Calculated properties

Formula  Symmetry  System  Method  Remark  Result
Si–N bond cleavage by HF together with H3O⁺ in the silicon nitride cluster model Si(NH2)2(OH)-NHSiH3 in aqueous solution  -  associative mechanism, 3 additional explicit waters, preformed etchant complex at 1 mol/L  ωB97M-V/SMD//B3LYP-D4  this method missed its lab check  Gibbs energy of the fourth transition state relative to the separated reactants (3 H transfers, 25 °C) -77.1 kJ/mol; Gibbs energy of the fourth intermediate relative to the separated reactants (adduct, 25 °C) -136.3 kJ/mol; Gibbs energy of the fifth transition state relative to the separated reactants (Si-N breaks, 25 °C) -112.5 kJ/mol; Gibbs energy of the product complex relative to the separated reactants (25 °C) -146.1 kJ/mol
Pt2Si  I4/mmm  Pt-rich by 0.2 at.%  PBEsol + transition-state theory with r²SCAN vibrations  the same calculation in r2SCAN missed its lab check on diffusion in compounds; a lower path may exist  Arrhenius activation energy at 300 °C of the net-transport (not tracer) diffusivity of Si (along c) 3.19 eV; log10 of the net-transport (not tracer) diffusivity of Si in cm²/s at 100 °C (along c) -44.8; log10 of the net-transport (not tracer) diffusivity of Si in cm²/s at 300 °C (along c) -29.7; log10 of the net-transport (not tracer) diffusivity of Si in cm²/s at 400 °C (along c) -25.6
amorphous Si4O5N2  -  reaction Si-O + HF → Si-F + H-O of one molecule with one Si-O bond, at one 1.59 Å bond picked as typical, with the attacked Si bonded to 4 O, and the leaving O to 2 Si at an angle of 128° to the bond  PBE0-D3(BJ) on r²SCAN+rVV10 geometries  a learned potential made the glass; the attacked bond doesn't fully break; a higher saddle may lie on the way  computed gap of the cell at Γ (at the transition state) 6.71 eV
h-BN  -  magnesium interstitial  r²SCAN+rVV10  this charge state isn't settled  Bader charge of the Mg atom (defect charge -1) 1.63 e